First-principles data

With TM, we obtain for a (10-10)-oriented film of MgLaPd2Ge2 (about 8 Å thick (on the ordered crystal's own axes), with Ag for the outermost Pd) (remark: doubtful) an average DOS within approximately ±0.2 eV of the Fermi level of 0.638 states/eV per atom.
Calculations on the (010) facet of Ba2SrSn2Sb4 [C2/m] (5.3 Å film) with DFT-PBEsol yield a γ_surf of 0.4 J/m^2.
With DFT-PBEsol, we obtain for the (100) facet of FeNi4Al [C2/m] (7.6 Å film) an E_vac − EF of 4.6 eV.
With MACE-MPA-0 (machine-learned potential), we obtain for Pd substituting for Nb in NbAu2 [P6/mmm] (1 in 9) a ΔE_sub of 1.1 eV.
Calculations on a neutral Se interstitial in Y4GeBiSe2 [P2/m] (32-atom cell) with DFT-r2SCAN yield a largest displacement of a host atom of 2.059 Å.
Calculations on the (100) surface of Ag7Cu2 [P-1] (4.8 Å film) with HISS (remark: doubtful: a label or description may not fit the structure that was computed) yield an average DOS within approximately ±0.2 eV of the Fermi level of 0.254 states/eV per atom.
With DFT-PBEsol, we obtain for YSc2Al6 [P6/mmm] (remark: without LO-TO splitting) a maximum zone-center phonon frequency (no LO-TO splitting) of 420 1/cm.
With DFT-HSE06, we obtain for NbWSiC3 [P3m1] an average DOS within approximately ±0.4 eV of the Fermi level of 0.291 states/eV per atom.
Calculations on a neutral vacant N site (Va_{N}) (site 1 of 8) in HfTa2Nb5N8 [P1] (32-atom cell) with DFT-r2SCAN yield an average DOS within approximately ±0.4 eV of the Fermi level of 0.254 states/eV per atom.
With HSEsol+SOC, we obtain for the (010) surface of CdGeN2 [Pna21] (6.9 Å film) a calculated band gap of 2.1 eV.
With MACE-MPA-0 (machine-learned potential), we obtain for TaTi2WMo2 [P4/mmm] a shear modulus (VRH average) of 33.84 GPa, a polycrystalline Young's modulus (Hill) of 95.09 GPa, an elastic modulus C11 of 256.6 GPa, an elastic modulus C12 of 123.8 GPa, an elastic modulus C13 of 122.8 GPa and an elastic modulus C33 of 251.2 GPa.
Calculations on the (100) facet of BaIrGe [P4/nmm] (8.4 Å film) with HISS+SOC (remark: doubtful) yield an average DOS within approximately ±0.2 eV of the Fermi level of 0.353 states/eV per atom.
Calculations on Ga2Al3P2Sb3 [R3m] with DFT-HSE06 yield a calculated largest eigenvalue gap in the neighborhood of the Fermi level of 1.010 eV and a calculated gap between the highest occupied and lowest unoccupied levels of 1.010 eV.
With DFT-HSE06, we obtain for TiV2Ru [F-43m] an average DOS within approximately ±0.2 eV of the Fermi level of 0.936 states/eV per atom and a mean Fermi velocity ⟨vF⟩ of 4.521 10⁵ m/s.
Calculations on Ge2Si13As [P1] (far pair) with vdW-DF2 yield a calculated largest eigenvalue gap in the neighborhood of the Fermi level of 0.534 eV and a calculated gap between the highest occupied and lowest unoccupied levels of 0.000 eV.
Calculations on a Se substitutional on B (Se_{B}) in AlB2-type scandium diboride [P6/mmm] (1 in 16) with SevenNet-0 (machine-learned potential) yield a ΔE_sub of 1.3 eV.
With DFT-HSE06, we obtain for a Zn substitutional on Al (Zn_{Al}) (next to 1 As and 3 P) in Ga3Al3P5As [P2] (1 in 6) (remark: doubtful: the run may have ended in a false, metastable or unconverged electronic or spin state) a calculated largest eigenvalue gap in the neighborhood of the Fermi level of 1.726 eV.
With HISS+SOC, we obtain for the (010) facet of TiGa2F8 [C2/m] (3.4 Å film) an electron affinity χ of 5.1 eV.
With DFT-HSE06, we obtain for the (11-20) facet of CsRbLa2O4 [P-6m2] (7.4 Å film) an ionization potential of 3.4 eV.
Calculations on In4NPAs2 [Pm] with DFT-HSE06 yield a calculated gap between the highest occupied and lowest unoccupied levels of 0.062 eV.
With DFT-HSE06, we obtain for a Pb substitutional on W (Pb_{W}) (site 2 of 2) in Ti3Nb2W2N7 [P3m1] (25% Pb) an average DOS within approximately ±0.4 eV of the Fermi level of 0.279 states/eV per atom.
Calculations on ScRuNiZn [F-43m] with DFT-r2SCAN yield a cell volume per atom of 14 Å³/atom.
Calculations on a neutral vacant F site (Va_{F}) (site 3 of 3) in CsSc2F7 [Cmmm] (30-atom cell, from the pure elements) with DFT-PBEsol yield a formation enthalpy of 5.8 eV.
With DFT-r2SCAN, we obtain for a neutral interstitial B atom (B_{i}) in MnCo2Ga4 [P4/mmm] (28-atom cell, from the pure elements) a formation enthalpy of 1.9 eV.
Calculations on an Ir substitutional on Rh (Ir_{Rh}) in BaRh2P2 [I4/mmm] (1 in 10) with DFT (LDA) yield an average DOS within approximately ±0.4 eV of the Fermi level of 0.657 states/eV per atom.
Calculations on Rb4Al2InGa3 [Cm] with DFT-PBEsol yield a cell volume per atom of 31 Å³/atom.
With DFT-PBEsol, we obtain for the (100) facet of Fe2Zr2CSi2 [C2/m] (11.9 Å film) an E_vac − EF of 4.1 eV.
With r2SCAN+D3(BJ), we obtain for AgP2BiSe6 [R-3] a me* of 0.25 mₑ.
Calculations on a neutral vacant C site (Va_{C}) (next to 4 Mo and 2 W) in WMo3C4 [Pmn2_1] (32-atom cell) with r2SCAN+SOC yield an average DOS within approximately ±0.4 eV of the Fermi level of 0.258 states/eV per atom.
Calculations on a Ni substitutional on Pt (Ni_{Pt}) in Rh7Pt [Fm-3m] (1 in 4) with DFT-PBEsol yield an average DOS within approximately ±0.4 eV of the Fermi level of 1.411 states/eV per atom.
With DFT-HSE06, we obtain for a P substitutional on S (P_{S}) (next to 5 Pb and 1 Sn) in Pb3Sn2S3Te2 [Cm] (1 in 9) (remark: doubtful: it includes the strain energy of another functional's geometry) a ΔE_sub of 1.6 eV.
Calculations on a sheet of Ge6SnSe8 [R-3] (2 layers) with DFT-r2SCAN yield an ionization potential of 5.5 eV.